Computed values

WNi3 [I4/mmm]
functional: DFT-PBEsol
bulk modulus B: 277 GPa